According to DFT-HSE06, an adatom of Y on free-standing monolayer 2H-WS2 (remark: a further charge may be stable) has a thermodynamically stable charge state with the Fermi level at mid-gap of 1 e, a maximum stable defect charge q_max of 2 e and a most negative stable charge state of 0.00 e.
At the DFT-HSE06 level, the Cr_Mo-V_Te defect pair in a free-standing 2H-MoTe₂ monolayer shows a thermodynamically stable charge state with the Fermi level at mid-gap of 0.00 e, a maximum stable defect charge q_max of 1 e and a most negative stable charge state of -2 e.